Simulation summary

Within DFT-r2SCAN, KCo3O6 [Cmcm] is found to have a ΔEf of -1.38 eV atom⁻¹.

Within HSE06+D3, NaMoSe2 [P-1] is found to have a ΔEf of -0.85 eV atom⁻¹.

MgZn2Cl6 [C2/c] was studied in r2SCAN+rVV10, where its magnetic moment equals 0.00 μ_B/atom.

Within r2SCAN+rVV10, Sr4Ga2O6Te [I4/mmm] is found to have a ΔEf of -2.62 eV atom⁻¹.

Li3LaSb2 [P-3m1] was studied in DFT-r2SCAN, where its modulus of rigidity (G) equals 32 GPa and its E equals 78 GPa.

Within DFT-r2SCAN, ZrNi4In [F-43m] is found to have a crystal density of 9.06 g/cm3, a decomposition energy ΔEd (compound minus competing phases) of -13 meV per atom, a cohesive energy of the solid of 4.83 eV atom⁻¹ and a N(EF) of 0.79 per eV per atom.

Within DFT-r2SCAN, Ba2GeSi3 [Pnma] is found to have a crystal density of 4.02 g/cm3, a decomposition energy ΔEd (compound minus competing phases) of 7 meV per atom and a cohesive energy of the solid of 4.15 eV atom⁻¹.

Within DFT-r2SCAN, the (2 1 1) surface plane of Ni2B [I4/mcm] (slab: large) is found to have a r2SCAN-calculated adsorption energy E_ads for H2O of -0.69 eV, a r2SCAN-calculated adsorption energy E_ads for NH3 of -1.17 eV and a ΔEad(H2O) − ΔEad(NH3) from DFT with r²SCAN of 0.48 eV.

SiAs2O5 [Cmc21] was studied in DFT-r2SCAN, where its magnetic moment equals 0.00 μ_B/atom.

HoErWB6 [P6mm] was studied in r2SCAN+rVV10 (remark: 4f moments left out), where its magnetic moment equals 0.00 μ_B/atom.

The (001) surface of Ni3IrAs4Se4 [P1] was studied in DFT-r2SCAN, where its surface energy equals 0.63 J/m².

CuAuBi3 [P21/m] was studied in r2SCAN+rVV10, where its ΔEf equals 0.12 eV atom⁻¹.

Within DFT-r2SCAN, AgHg2AlTe4 [I-42m] is found to have a bulk elastic modulus of 43 GPa.

Within DFT-HSE06, CdCl2·H2O [C2/m] is found to have a theoretical Eg (direct) of 1.75 eV and a theoretical band gap in the presence of spin-orbit coupling of 1.63 eV.

Within DFT-r2SCAN, the (1 0 1) surface plane of Sm3BCN4 [Imm2] is found to have a surface energy of 1.45 J/m².

Within DFT-r2SCAN, the (2 1 1) surface plane of ThCu4Au [F-43m] is found to have a surface energy of 1.63 J/m².